First-principles data

Formula & Space group & Theory & Remark & Result \\
\hline
ferberite (FeWO4) & P2/c & DFT (r2SCAN) & - & decomposition energy (negative if stable) -8 meV atom⁻¹ \\
Ta3B2 & Cmmm & DFT (r2SCAN) & - & decomposition energy (negative if stable) 30 meV atom⁻¹; D(E$_{F}$) 0.28 per eV per atom \\
Pd$_{5}$Au$_{7}$ & C2/m & DFT (r2SCAN) & - & decomposition energy (negative if stable) 1 meV atom⁻¹; D(E$_{F}$) 0.26 per eV per atom \\
LiMgTiWO6 & R3 & r2SCAN+rVV10 & - & decomposition energy (negative if stable) 81 meV atom⁻¹; D(E$_{F}$) 0.26 per eV per atom \\
Li4Ag2Te3 & P-3m1 & r2SCAN+D4 & - & decomposition energy (negative if stable) 19 meV atom⁻¹ \\
orthorhombic Pr4TmPb3Ge & Cmc2_1 & DFT (r2SCAN) & - & decomposition energy (negative if stable) 34 meV atom⁻¹; D(E$_{F}$) 0.44 per eV per atom \\
CsHo$_{2}$Te$_{3}$ & P6$_{3}$/mmc & DFT (r2SCAN) & - & decomposition energy (negative if stable) 11 meV atom⁻¹; D(E$_{F}$) 0.27 per eV per atom \\
CsBaP & P4/nmm & r2SCAN+rVV10 & - & decomposition energy (negative if stable) 49 meV atom⁻¹ \\
ZrTaN$_{3}$ & R$\bar{3}$ & HSE06+D3 & - & decomposition energy (negative if stable) 64 meV atom⁻¹ \\
Pd19Pt2Au6O30 & Immm & DFT (r2SCAN) & - & decomposition energy (negative if stable) 28 meV atom⁻¹; D(E$_{F}$) 0.14 per eV per atom \\
PbBi2MgTi2O9 & P3c1 & hybrid DFT (HSE06) & with spin-orbit coupling & decomposition energy (negative if stable) 42 meV atom⁻¹ \\
Al2CrV3O12 & C2/m & r2SCAN+U & - & decomposition energy (negative if stable) 19 meV atom⁻¹ \\
B$_{3}$ON$_{2}$F & Pmmn & r2SCAN+rVV10 & - & decomposition energy (negative if stable) 41 meV atom⁻¹ \\
Mg$_{3}$WO$_{6}$ & Pc & r2SCAN+U & - & decomposition energy (negative if stable) 59 meV atom⁻¹ \\
PdSeS & Cc & r2SCAN+rVV10 & - & decomposition energy (negative if stable) 21 meV atom⁻¹ \\
CaTiTa$_{3}$V$_{2}$Co$_{2}$Ru$_{4}$Sb$_{7}$ & R3m & DFT (r2SCAN) & - & decomposition energy (negative if stable) 32 meV atom⁻¹ \\
La$_{5}$Bi$_{3}$Al$_{8}$O$_{24}$ & R3 & DFT (r2SCAN) & with spin-orbit coupling & decomposition energy (negative if stable) 32 meV atom⁻¹ \\
Ca$_{2}$YC$_{6}$ & C2/m & DFT (r2SCAN) & - & decomposition energy (negative if stable) 78 meV atom⁻¹; D(E$_{F}$) 0.15 per eV per atom \\
GaIrSe$_{3}$ & Pnma & r2SCAN+rVV10 & - & decomposition energy (negative if stable) 24 meV atom⁻¹ \\
gadolinium metaborate (GdB$_{3}$O$_{6}$) & P$\bar{1}$ & DFT (r2SCAN) & - & decomposition energy (negative if stable) 48 meV atom⁻¹ \\
GaAlGeSiAs2 & P63mc & r2SCAN+rVV10 & - & decomposition energy (negative if stable) 37 meV atom⁻¹ \\
Y$_{4}$Si$_{3}$H$_{4}$Br$_{4}$F$_{10}$ & C2/m & DFT (r2SCAN) & - & decomposition energy (negative if stable) 67 meV atom⁻¹ \\
MnBeB$_{3}$ & P2$_{1}$/m & DFT (r2SCAN) & - & decomposition energy (negative if stable) 122 meV atom⁻¹; D(E$_{F}$) 0.11 per eV per atom \\
Au$_{2}$TlSb & Pmc2$_{1}$ & DFT (r2SCAN) & with spin-orbit coupling & decomposition energy (negative if stable) 37 meV atom⁻¹ \\
TlCu2TaTe4 & C2 & r2SCAN+rVV10 & - & decomposition energy (negative if stable) 34 meV atom⁻¹ \\
NaLi$_{2}$Al$_{3}$(N$_{3}$)$_{3}$N$_{3}$ & Pmn2$_{1}$ & r2SCAN+rVV10 & - & decomposition energy (negative if stable) 106 meV atom⁻¹ \\
2H-WTe2 & P63/mmc & hybrid DFT (HSE06) & with spin-orbit coupling & decomposition energy (negative if stable) 44 meV atom⁻¹ \\
MgHfH$_{4}$ & R$\bar{3}$m & DFT (r2SCAN) & - & decomposition energy (negative if stable) 22 meV atom⁻¹ \\
Nb2N & Pnnm & DFT (r2SCAN) & - & decomposition energy (negative if stable) 37 meV atom⁻¹; D(E$_{F}$) 0.45 per eV per atom \\
CsScP$_{2}$Se$_{6}$ & P312 & r2SCAN+rVV10 & - & decomposition energy (negative if stable) -5 meV atom⁻¹ \\
Sc2TiS5 & C2 & DFT (r2SCAN) & - & decomposition energy (negative if stable) 46 meV atom⁻¹ \\
CsAg$_{3}$Hg$_{2}$SnAs$_{4}$Te$_{2}$Se$_{10}$ & C2 & r2SCAN+rVV10 & - & decomposition energy (negative if stable) 24 meV atom⁻¹ \\